alpha-Al2O3, (Zr_Al–Mg_Al) defect complex, charge +1, spin 1/2, about C1 symmetry, nucleus: Al with 6 O at 1.85 to 1.95 Å, 3.28 Å from the atom with the most spin
functional: DFT-HSE06
remark: the isotropic part lacks core polarization
principal ²⁷Al hyperfine value (smallest in size): -7.78 MHz
principal ²⁷Al hyperfine value (middle in size): -9.46 MHz
principal ²⁷Al hyperfine value (largest in size): -9.95 MHz

wurtzite AlN (No. 186), Ir_Al defect, charge 0, spin 1, about C3v symmetry, nucleus: Al with 4 N at 1.85 to 1.89 Å, 3.16 Å from the atom with the most spin, mean of 6 alike
functional: DFT-HSE06
remark: the isotropic part lacks core polarization
principal ²⁷Al hyperfine value (smallest in size): 5.39 MHz
principal ²⁷Al hyperfine value (middle in size): 6.51 MHz
principal ²⁷Al hyperfine value (largest in size): 7.89 MHz

baddeleyite-type HfO2, (Nb_Hf–Al_Hf) defect complex, charge -1, spin 1/2, about C1 symmetry, nucleus: Al with 6 O at 1.85 to 2.11 Å, part of the defect, 3.77 Å from the atom with the most spin
functional: DFT-HSE06
remark: the isotropic part lacks core polarization
principal ²⁷Al hyperfine value (smallest in size): 2.40 MHz
principal ²⁷Al hyperfine value (middle in size): 2.46 MHz
principal ²⁷Al hyperfine value (largest in size): 3.91 MHz

4H-SiC, pair made of vanadium substituting for silicon and aluminum substituting for silicon, 4H polytype, charge -1, spin 1/2, on the hexagonal site of Si and the quasi-cubic site of Si, about Cs symmetry, nucleus: Al with 4 C at 1.97 to 2.00 Å, part of the defect, 3.09 Å from the atom with the most spin
functional: DFT-HSE06
remark: the isotropic part lacks core polarization
principal ²⁷Al hyperfine value (smallest in size): -0.60 MHz
principal ²⁷Al hyperfine value (middle in size): -1.82 MHz
principal ²⁷Al hyperfine value (largest in size): -3.32 MHz